crystal  case  theory  result
NiScC2  film, in (100) orientation,, approximately 8 Å thick, with Fe on the outermost Ni sites  HSE  density of states within about 0.2 eV of the Fermi level 0.280 states/eV per atom; spin polarisation near the Fermi level -39.41 %; largest spin moment on one atom 2.891 μB
hexagonal CoMnGe  Fe_Mn defect, 25% Fe substitution  r²SCAN  lattice constant a 4.074 Å; lattice constant c 5.223 Å; mean distance from the doped site to its 14 nearest neighbours 2.656 Å; change in volume per atom -1.547 %